DFT results

Compound; Case; Method; Remark; Base-10 logarithm of the oxidized-TiN-to-SiO2 uptake rate ratio at 150 °C; Base-10 logarithm of the oxidized-TiN-to-SiO2 uptake rate ratio at 250 °C; Base-10 logarithm of the oxidized-TiN-to-SiO2 uptake rate ratio at 350 °C
TiN(111) with a monolayer of O occupying the next N sites and an H:O ratio of 1:3 in that layer, versus amorphous SiO2 with 4.1 OH per nm²; initial uptake of trimethylaluminium with no inhibitor, gas-phase precursor at a pressure of 10 Pa; transition-state theory on r2SCAN+rVV10 (no better than guessing on published processes); "this method missed its lab check on sticking probabilities; first steps on ideal surfaces, not a film's selectivity; one patch of a glass that a learned potential made; the slab has a lower form; this approach missed its lab check on selectivity"; 0.0; 0.0; 0.0